First-principles data

TiTaGe (P31m), Nb substituting for Ti, 1 in 9 by HSE06 -> electronic density of states near the Fermi level (within about 0.4 eV) 0.594 states/eV per atom
Ca2Zn3Ga4Al (P-4m2), Ca_i (q = 0), 30 atoms per supercell by r²SCAN -> electronic density of states near the Fermi level (within about 0.4 eV) 0.229 states/eV per atom
Sr3La3Si4 (C2), neutral Sr-on-La antisite (site 1 of 2), 30-atom cell by PBEsol -> electronic density of states near the Fermi level (within about 0.4 eV) 0.705 states/eV per atom
La6In2O (Fm-3m), neutral La-on-In antisite, 36-atom cell by r²SCAN -> electronic density of states near the Fermi level (within about 0.4 eV) 1.101 states/eV per atom
Zr2V3Pt (P63/mmc), v_V (q = 0), 36 atoms per supercell by HSE06 -> electronic density of states near the Fermi level (within about 0.4 eV) 0.630 states/eV per atom
Ti4Co3 (R-3), Hf_Ti (next to 7 Co and 7 Ti), 1/16 substitution by r²SCAN -> electronic density of states near the Fermi level (within about 0.4 eV) 0.778 states/eV per atom, spin polarization near EF 37.44 %, net spin magnetisation per cell 15 μ_B, largest single-site spin moment (m_max) 1.346 μ_B
Ni3Si4 (P-1) by HSE06 -> electronic density of states near the Fermi level (within about 0.4 eV) 0.252 states/eV per atom
NiAg2Cu5 (Pmmm), V_Ni (q = 0), 32 atoms per supercell by PBEsol -> electronic density of states near the Fermi level (within about 0.4 eV) 0.415 states/eV per atom
MgHf2In3 (P4/mmm) by MS1 -> electronic density of states near the Fermi level (within about 0.4 eV) 0.507 states/eV per atom
HfFeB4 (Cmmm) by GAM -> electronic density of states near the Fermi level (within about 0.4 eV) 0.351 states/eV per atom
Hf2GeSb (R3m), Pb_Sb, 1/13 substitution by HSE12 -> electronic density of states near the Fermi level (within about 0.4 eV) 0.394 states/eV per atom
Sc4ZrPd5 (P4/mmm), Mg_Sc (site 2 of 2), 25% Mg substitution by optB86b-vdW -> electronic density of states near the Fermi level (within about 0.4 eV) 0.702 states/eV per atom
Sr2Rh5Sb4 (Fmmm), Bi_Sb, 1/12 substitution by r2SCAN+SOC -> electronic density of states near the Fermi level (within about 0.4 eV) 0.518 states/eV per atom
YMoO4 (I41/amd) by AM05 -> electronic density of states near the Fermi level (within about 0.4 eV) 0.547 states/eV per atom, spin polarization near EF 54.61 %, largest single-site spin moment (m_max) 0.640 μ_B
Pd5Au2Al (I4/mmm), V_Pd (q = 0) (next to 4 Al and 8 Pd), 32 atoms per supercell by r²SCAN -> electronic density of states near the Fermi level (within about 0.4 eV) 0.582 states/eV per atom
La4Ni3Pb4 (R3), Sr_La (7-fold site), 1/12 substitution by vdW-DF-cx -> electronic density of states near the Fermi level (within about 0.4 eV) 0.756 states/eV per atom